{"formula": "H/Si(001)-(2×1) (fully covered apart from the reacting sites)", "case": "band of the wag of SiH2 bonded to Cl and Ge (one mode per cell) at the reacting site after the step SiH2Cl2(g) → SiH2Cl* + Cl* (at neighbouring atoms of two dimers in one row (bare Ge and bare Ge)), 2.4 nm² supercell", "xc": "rev-vdW-DF2", "remark": "not checked against measurements; the product may have lower forms", "surface-normal component of the infrared intensity per cell [km/mol]": 78}